Crystal & System & Functional & Remark & Result \\
\hline
gas-phase dissociative electron attachment e⁻ + Sb(OH)(OiPr)2 → Sb(OH)(OiPr) + OiPr⁻ & - & ωB97M-V//ωB97X-D3(BJ) & not checked against measurements & thermochemical threshold energy at 0 K 1.64 eV \\
bare W(110) & ordered monolayer of the thiol C8H18S (R-SH → RS* + ½ H2, R = octyl), 3.54 molecules per nm², 1 per cell & r²SCAN+rVV10 on rev-vdW-DF2 geometries & this kind of calculation missed its lab check; such changes were mostly too negative & change in work function on coating -1.91 eV \\
surface-bound OH on the (100) facet of iridium & cell cross-section 1.19 nm^2 & rev-vdW-DF2 & at best metastable in rev-vdW-DF2 & mean formation energy per adsorbate (15.1 per nm², against H2O(g) and H2(g)) 0.05 eV \\
4H-CSi & complex of Sc replacing Si and O in an interstitial position (Sc$_\text{Si}$–O$_\text{i}$), 4H polytype, charge +1, spin 1, on the quasi-cubic site of Si, about C1 symmetry, nucleus: O with 1 C at 1.37 Å, 1 Si at 1.68 Å and 1 Sc at 2.03 Å, part of the defect, 1.37 Å from the atom with the most spin & r²SCAN on HSE06 geometries & the ground state is unsure; in a test radical the isotropic part was over 25% off the all-electron value & isotropic ¹⁷O hyperfine coupling a -11.8 MHz; axial ¹⁷O hyperfine coupling b (A∥ = a + 2b) -5.51 MHz \\
shorted metal-ferroelectric-metal structure of Pca2_1 Hf$_{0.5}$Zr$_{0.5}$O$_2$(001) with Ti-terminated TiN(111) as top and bottom electrodes & 8 cation planes thick, ordered alloy, rock-salt TiN strained to fit the film, abrupt single-domain model, polarization counted from cubic fluorite, with La in place of all the outermost cations and 1/2 O removed for each outermost cation at its top interface, polarized away from the top interface & PBEsol on r²SCAN+rVV10 geometries & not checked against measurements; the film became distorted at an interface & out-of-plane electric field in the film (negative if it opposes the polarization) -7.6 MV/cm \\
HCOOH* → HCOO* + H* on Mo(321) precovered with 10.8 F/nm² & cell cross-section 1.11 nm^2 & optB88-vdW//rev-vdW-DF2 & not checked against measurements & reaction energy (each species adsorbed separately) -0.52 eV \\
monoclinic HfO$_2$ & complex of Lu replacing Hf and Ti replacing Hf (Lu$_\text{Hf}$–Ti$_\text{Hf}$), charge -1, atom: O with 1 Ti at 1.83 Å, 1 Hf at 2.15 Å and 1 Lu at 2.21 Å, 1.8 Å from the defect & r²SCAN & - & Bader charge of O (ground state) -1.21 e; change in the Bader charge of O (from the perfect crystal) 0.09 e \\
surface reaction SiH$_3$Cl* → SiH$_3$* + Cl* on the (110) face of CsCl-type RuSi with mixed Ru–Si termination and 16.5 preadsorbed Ru per nm² & cell cross-section 0.97 nm^2 & RPBE//rev-vdW-DF2 & the surface itself rearranges; the program warned about an electronic state; only an estimate, as no saddle converged; a reactant or product has no intact minimum; it binds differently on the clean surface & energy of the transition state less that on the clean surface, both relative to the gas 0.02 eV \\
amorphous oxide of In and Zn in the atomic ratio 5:1 & O atom (bonded to 4 In; 2.86 Å from the defect) at an O vacancy holding two H (charge +2; as one H on metal and a hydroxyl; the missing O was bonded to 2 In and 1 Zn; nearest metals Zn at 1.9 Å, In at 2.3 Å, In at 2.5 Å, Zn at 2.7 Å and In at 3.4 Å) & r²SCAN & not checked against measurements; a learned potential made the glass; without the cell's charged background, about 0.2 eV higher per unit of positive charge; with the core hole its sign may differ & initial-state O 1s binding-energy shift (relative to its element's mean in the defect-free film) 0.03 eV; initial-state O 1s binding-energy shift (relative to the same atom without the defect) 0.00 eV \\
diffusion of the pair of substitutional Cu and a vacancy on Ru sites along the Σ7 (321)[-111] symmetric tilt grain boundary in CsCl-type RuAl & - & GGA-PBEsol & not checked against measurements & migration barrier (along [-111]) 2.99 eV; migration barrier (along [1-45]) 2.99 eV; migration barrier in the easiest direction minus the bulk's 0.64 eV; migration barrier in the easiest direction minus the bulk's, plus the segregation energy -0.83 eV \\
excess carbon atom in a-Ti$_{35}$Si$_{22}$N$_{43}$ & most stable site in one supercell, with Si atoms at 1.85, 1.85, 1.86 and 1.88 Å & r²SCAN & a most stable site has a host atom moved to another place, and a lower one may have been missed; a learned potential made the glass & vibrational frequency of C in the fixed host (lowest of three modes) 673 cm⁻¹; vibrational frequency of C in the fixed host (middle of three modes) 710 cm⁻¹; vibrational frequency of C in the fixed host (highest of three modes) 839 cm⁻¹ \\
gaseous Pt(CO)2(NCMe) & name: (acetonitrile)dicarbonylplatinum & r²SCAN-D4//ωB97X-D3(BJ) & not checked against measurements & vertical ionization energy 8.94 eV; adiabatic ionization energy (the cation is rearranged) 7.45 eV; vertical electron affinity 0.38 eV; anion vertical detachment energy (the anion is in loosely held pieces) 1.65 eV \\